DFT results

Calculations on GdLuFe$_{15}$Si$_{15}$O$_{48}$ (space group P1) with r2SCAN+U (remark: the magnetic order is undecided) yield a largest atomic moment of 6.85 μB, a magnetisation of 0.37 T and a lead of parallel spins over the best other order of -3 meV per magnetic atom.
With r²SCAN, we obtain for GaAlP$_2$ (space group R3m) an energy of formation of -0.6 eV per atom.
With HSE06, we obtain for RbTb$_2$AsTe$_2$ (space group P$\bar{3}$m1) (remark: 4f levels left out) a calculated band gap of 0.7 eV.
Calculations on Ca$_3$BiBO$_3$ (space group P6$_3$/mmc) with r²SCAN yield a density of 4.33 g/cm³, an energy above competing phases of -37 meV/atom and a cohesive energy of 5.45 eV/atom.
With r²SCAN, we obtain for PtTi$_{35}$N$_{36}$ (space group P4/mmm) an energy of formation of -1.8 eV per atom.
With r²SCAN, we obtain for a (0001)-oriented Pd$_4$Sb surface (space group R$\bar{3}$m) a surface energy of 1.0 J/m².
With PBEsol, we obtain for WRh (space group Pmma) a bulk modulus of 320 GPa.
When BaO (Fm-3m) is measured, the density is 5.992 g/cm³ and the cohesive energy is 984 kJ/mol (heats of formation). With r²SCAN, we obtain for BaO (space group P6$_3$/mmc) a density of 6.08 g/cm³, an energy above competing phases of 11 meV/atom and a cohesive energy of 5.19 eV/atom.
With the study of doping limits (r2SCAN, against HSE06's band edges), we obtain for CaYCuAs$_2$ (space group P6$_3$mc) a n-type doping limit below the conduction-band bottom of 0.20 eV and a p-type doping limit above the valence-band top of -0.60 eV.
Calculations on Zn$_3$(AsO$_4$)$_2$ (space group Cmce) with HSE06 yield a calculated band gap of 3.8 eV.
Calculations on RuZn$_3$ (space group Pm$\bar{3}$m) with r²SCAN yield a net moment of 0.0 μB per atom.
Calculations on V$_3$Ni$_4$Pt$_2$ (space group Immm) with r²SCAN yield a shear modulus of 98 GPa and a Young's modulus of 259 GPa.
With r²SCAN, we obtain for Cs$_3$W$_2$Si$_2$N$_8$ (space group I$\bar{4}$2d) a volume of 19 Å³ per atom.
Calculations on orthorhombic Cu$_2$MnGeSe$_4$ with r²SCAN yield a bulk modulus of 64 GPa.
Calculations on CrNbMo$_2$O$_{10}$ (space group P4/n) with r2SCAN+U yield an overpotential of oxygen evolution of 0.24 V, a free energy of the step from OH to O of 1.30 eV and a free energy of adsorbed OH of 1.46 eV.
With r²SCAN, we obtain for KCuU$_2$V$_2$O$_{12}$ (space group Pc) a shear modulus of 13 GPa and a Young's modulus of 36 GPa.